First-principles data

Ca-Cu-Al compound CaCu4Al8 (I4/mmm, tetragonal), (110) facet, terminated by 2 Al over 2 Al and 2 Cu and, on the other side, terminated by CaCu2 over 2 Al | r2SCAN | average surface energy of the two slab faces 1.29 J/m2 | isotropic part of the mean tensile surface stress 1.3 N/m